Simulation summary

an O vacancy with added N near the interface of orthorhombic Hf0.5Zr0.5O2(100) on amorphous Al2O3, 0.0 Å into the amorphous Al2O3 from interface 1 | r²SCAN (remark: one site in one model; a metastable level in HSE06; the glass itself may hold the carrier; includes a wider rearrangement of the stack; the same calculation in HSE06 missed its lab check) | thermodynamic transition level (+4/+3) with respect to the valence band maximum of orthorhombic Hf<sub>0.5</sub>Zr<sub>0.5</sub>O<sub>2</sub>: 0.74 eV